Simulation summary

compound  symmetry  theory  result  measured
MgAu6Sb  P4/mmm  r²SCAN+rVV10  density 15.19 g/cm³; energy above competing phases 78 meV/atom; cohesive energy 3.57 eV/atom; states at Fermi level 0.33 per eV per atom  -
Ca3GdMg4  Im-3m  PBE  density 2.57 g/cm³; energy above competing phases 3 meV/atom; cohesive energy 2.02 eV/atom; states at Fermi level 0.57 per eV per atom  -
Eu2HgO4  C2/m  r2SCAN  density 7.25 g/cm³; energy above competing phases 50 meV/atom; cohesive energy 4.65 eV/atom; states at Fermi level 0.10 per eV per atom  -
Rb3AuHg2Pb2  C2/m  r²SCAN+rVV10  density 7.42 g/cm³; energy above competing phases 49 meV/atom; cohesive energy 2.01 eV/atom  -
sodium hydroxide  P63/m  PBE  density 1.48 g/cm³; energy above competing phases 27 meV/atom; cohesive energy 3.45 eV/atom  NaOH (Cmcm): density 2.03 g/cm³, cohesive energy 999.75 kJ/mol (enthalpy of atomisation at 298 K)
manganese(II) telluride  P4/nmm  r2SCAN  density 4.93 g/cm³; energy above competing phases -171 meV/atom; cohesive energy 3.36 eV/atom  MnTe (P63/mmc): cohesive energy 585 kJ/mol (heats of formation); MnTe (hexagonal, P63/mmc): density 6.2 g/cm³
LiMgTaO4  Cmcm  r2SCAN  density 5.68 g/cm³; energy above competing phases 109 meV/atom; cohesive energy 6.06 eV/atom  -
ZnMoO4  R-3  r²SCAN+D4  density 4.58 g/cm³; energy above competing phases 94 meV/atom  ZnMoO4 (P-1): density 4.34 g/cm³
VCrB4  P6/mmm  r2SCAN  density 5.15 g/cm³; energy above competing phases 0 meV/atom; cohesive energy 6.05 eV/atom; states at Fermi level 0.32 per eV per atom  -
YPtAl  Pnma  r2SCAN  density 8.78 g/cm³; energy above competing phases -71 meV/atom; cohesive energy 5.71 eV/atom; states at Fermi level 0.47 per eV per atom  -
Rb2Hg3Te4  Ibam  r²SCAN+rVV10  density 6.49 g/cm³; energy above competing phases 17 meV/atom; cohesive energy 2.13 eV/atom  -
NaFeS2  R-3m  r2SCAN  density 3.24 g/cm³; energy above competing phases 78 meV/atom; cohesive energy 3.74 eV/atom  -